Calculated properties

According to DD-PBE0 on HSE06 geometries, the point defect Zr_Hf in ferroelectric orthorhombic HfO₂ (charge -1, spin 1/2, about C1 symmetry, nucleus: Hf with 7 O at 2.05 to 2.23 Å, 3.39 Å from the atom with the most spin) (remark: hardly checked against measurements for such a metal; the electron may be partly the host's own; the isotropic part lacks core polarization) has a Hf-177 isotropic HFCC of -4.94 MHz and a dipolar ¹⁷⁷Hf hyperfine coupling constant T (A∥ = a_iso + 2T) of 0.90 MHz.